Calculated properties

We ran PET-OMat-S (machine-learned potential) on Cu₂HgGeS₃Te (Cm) and found that its bulk modulus B0 is 58 GPa.

We ran HSE06 hybrid DFT on MnRe3Ga4Si4 (I4mm) (+3% uniaxial strain along [110], other dimensions held) and found that its calculated direct gap Eg,dir is 1.014 eV.